We ran HSE06@PBE on the (001) face of orthorhombic barium iodide (16.3 Å film) and found that its calculated band gap is 4.57 eV. When bismuth replacing molybdenum (next to 6 Se) in MoSSe (space group #187) (1 in 8) is calculated with DFT-LDA (remark: doubtful: it includes the strain energy of another functional's geometry), the substitution energy is 5.97 eV. We ran HSE06 hybrid DFT on gallium replacing silicon in a sheet of CO$_2$Si$_2$ (1 in 8) (remark: doubtful: the k-mesh, or the interpolation on it, may be too coarse) and found that its calculated widest gap near the Fermi level is 2.718 eV, its net spin moment of the cell is 0.000 μB and its largest spin moment on one atom is 0.000 μB. When the (11$\bar{2}$0) face of AgInSn (space group #156) (5.1 Å film) is calculated with DFT (PBE), the surface energy is 0.40 J/m².